First-principles data

PET-OMat-S (machine-learned potential) predicts that hexagonal close-packed Ta has a ΔE (vs. P42/mnm phase) of 260.9 meV atom⁻¹.